Computed values

Fe₉O₁₀ (P1̄), transition: Curie / r2SCAN+U fit to orders / Curie-Weiss temperature from energy mapping: -64 K